Calculated properties

CdCuLaPt (F-43m) by GGA-PBEsol → N(E) within ~0.2 eV of E_F 0.482 states/eV per atom, Fermi velocity averaged over the Fermi surface 5.975 10⁵ m/s
ScGaAlN3 (P3m1) by GGA-PBE → elastic tensor component C13 81.73 GPa, elastic tensor component C33 480.5 GPa, elastic tensor component C44 106.0 GPa, ν_VRH 0.250, polycrystalline longitudinal elastic wave velocity v_l 8.690 km s⁻¹, polycrystalline transverse sound velocity 5.018 km s⁻¹
AlGa5Sb6 (Cm) by PET-OMat-S (machine-learned potential) → Debye temperature derived from elastic moduli 247.3 K
Al2AsB2N3 (P-6m2) by rVV10 → V/N 16 Å3/atom
Al2B2N3P (Pmm2), under 0.5 GPa by rev-vdW-DF2 → lattice constant a 3.006 Å, lattice constant b 6.156 Å, lattice constant c 5.343 Å, density ρ 2.495 g cm⁻³, mean NN distance 1.605 Å, distance from aluminum to the closest atom in its first coordination shell 1.721 Å
Si2TaZr (Amm2) by GGA-PBE → density ρ 8.052 g cm⁻³, mean NN distance 2.647 Å, lattice constant a 7.634 Å, lattice constant b 3.733 Å, lattice constant c 4.752 Å, mean bond length between the Zr site and its 12 nearest neighbours 2.946 Å
Mn2NiSi (I-4m2) by GGA-PBE (remark: doubtful) → N(E) within ~0.2 eV of E_F 0.862 states/eV per atom, Fermi velocity averaged over the Fermi surface 1.697 10⁵ m/s, spin polarization near the Fermi level 3.53 %, maximum local spin moment 1.869 Bohr magnetons
NbMoS4 (Cm) by rVV10 → V/N 19 Å3/atom